| compound | system | functional | remark | ¹⁷O C_Q [MHz] |
|---|---|---|---|---|
| low-density amorphous InGaZnO4 (4.75 g/cm³) | O atom (bonded to 2 Ga and 1 Zn; 2.82 Å from the defect) at interstitial H (charge +1; as a hydroxyl; nearest metals Ga at 2.4 Å, Zn at 2.5 Å, Zn at 2.7 Å, Zn at 2.7 Å and Zn at 3.2 Å) | HSE06 on r²SCAN geometries | such values missed their lab check; a learned potential made the glass | 5.16 |